{"formula": "hexagonal NiPt₅", "sg": "P6̄2m", "case": "(101̄0)-oriented surface, 8.1 Å film", "xc": "HSE", "remark": "doubtful: the cells may be in different spin or electronic states, so their differences needn't come from the stated change", "E_vac − EF [eV]": 4.9}
{"formula": "SrRuFeGe2", "sg": "I-4m2", "case": "(100) surface, 4.1 Å film", "xc": "HSE", "E_vac − EF [eV]": 3.7}